DFT results

Calculations on the adsorbed Cl atom on suspended single-layer penta-PdSe2 with rev-vdW-DF2 yield a stable charge state at midgap Fermi level of 0.00 e.

With DFT-HSE06, we obtain for S-site substitutional O2 in a single layer of GaS in vacuum a stable charge state at midgap Fermi level of 0.00 e and a single stable charge state of 0.00 e.

Calculations on carbon ad-atom on a single freestanding sheet of 2H-phase MoSe2 with dielectric-dependent range-separated hybrid r²SCAN (remark: a further charge may be stable) yield a stable charge state at midgap Fermi level of 0.00 e, a q_max (stable charge states) of 2 e and a lowest accessible stable charge state q of 0.00 e.

With rev-vdW-DF2, we obtain for Mo substituting for W in free-standing monolayer 2H-WSe2 a stable charge state at midgap Fermi level of 0.00 e.

With r²SCAN+rVV10, we obtain for the adsorbed Sn atom on suspended monolayer SnSe with the puckered, black-phosphorus-like structure a stable charge state at midgap Fermi level of 0.00 e.

With DFT-HSE06, we obtain for Rh substituting for Mo in free-standing monolayer 2H-MoS2 a stable charge state at midgap Fermi level of 0.00 e, a q_max (stable charge states) of 1 e and a lowest accessible stable charge state q of -1 e.

Calculations on Au substitutional at the S site of freestanding single-layer 1T-HfS2 with DFT-HSE06 yield a stable charge state at midgap Fermi level of 1 e, a q_max (stable charge states) of 1 e and a lowest accessible stable charge state q of 0.00 e.

Calculations on As substitutional at the Se site of freestanding single-layer 1T-ZrSe2 with r²SCAN+rVV10 yield a stable charge state at midgap Fermi level of -1 e.

With dielectric-dependent range-separated hybrid r²SCAN, we obtain for Sn on Te's site in free-standing monolayer 2H-MoTe2 (remark: a charge is only barely stable) a stable charge state at midgap Fermi level of 0.00 e, a q_max (stable charge states) of 1 e and a lowest accessible stable charge state q of -2 e.

Calculations on the C_S substitution with a neighbouring V_S on the far side of free-standing 1L 2H-WS2 with DFT-HSE06 yield a stable charge state at midgap Fermi level of 0.00 e, a q_max (stable charge states) of 0.00 e and a lowest accessible stable charge state q of -1 e.

Calculations on a vacancy of Ge in free-standing monolayer GeS (puckered) with DFT-HSE06 yield a stable charge state at midgap Fermi level of 0.00 e, a q_max (stable charge states) of 0.00 e and a lowest accessible stable charge state q of -2 e.

Calculations on fluorine adatom on free-standing single-layer 1T-PtS2 with rev-vdW-DF2 yield a stable charge state at midgap Fermi level of 0.00 e.

Calculations on an adatom of Al on free-standing monolayer GaSe with rev-vdW-DF2 yield a stable charge state at midgap Fermi level of 1 e.

With r²SCAN+rVV10, we obtain for P_S point defect in a free-standing Cairo-pentagonal PdS2 monolayer a stable charge state at midgap Fermi level of 0.00 e.

Calculations on O on S's site in free-standing monolayer SnS (puckered) with rev-vdW-DF2 yield a stable charge state at midgap Fermi level of 0.00 e.

Calculations on Ni substitutional at the Pt site of freestanding single-layer 1T-PtSe2 with rev-vdW-DF2 yield a stable charge state at midgap Fermi level of 0.00 e.

With DFT-HSE06, we obtain for the adsorbed Ge atom on suspended monolayer GeSe with the puckered, black-phosphorus-like structure (remark: a charge is only barely stable) a stable charge state at midgap Fermi level of 0.00 e, a q_max (stable charge states) of 2 e and a lowest accessible stable charge state q of -2 e.

With r²SCAN+rVV10, we obtain for the Au adatom at the S surface of suspended single-layer Janus 2H-WSSe a stable charge state at midgap Fermi level of 0.00 e.

Calculations on h-BN (monolayer, free-standing), defect: Re_B with r²SCAN+rVV10 yield a stable charge state at midgap Fermi level of 0.00 e.

Calculations on the Pt adatom defect in free-standing monolayer phosphorene with rev-vdW-DF2 yield a stable charge state at midgap Fermi level of 0.00 e.

With DFT-HSE06, we obtain for an adatom of K on free-standing monolayer 1T-SnS2 a stable charge state at midgap Fermi level of 1 e, a q_max (stable charge states) of 1 e and a lowest accessible stable charge state q of 0.00 e.

Calculations on Mn on Zr's site in free-standing monolayer 1T-ZrS2 with r²SCAN+rVV10 yield a stable charge state at midgap Fermi level of 0.00 e.

With rev-vdW-DF2, we obtain for an adatom of H on the S face on free-standing monolayer MoSSe (Janus 2H) a stable charge state at midgap Fermi level of 1 e.

With DFT-HSE06, we obtain for Te-for-Se substitution in a freestanding monolayer of InSe a stable charge state at midgap Fermi level of 0.00 e and a single stable charge state of 0.00 e.

Calculations on In-for-Sn substitution in a freestanding monolayer of SnO with rev-vdW-DF2 yield a stable charge state at midgap Fermi level of -1 e.

With DFT-HSE06, we obtain for titanium ad-atom on a single freestanding sheet of 2H-phase WTe2 a stable charge state at midgap Fermi level of 0.00 e, a q_max (stable charge states) of 1 e and a lowest accessible stable charge state q of 0.00 e.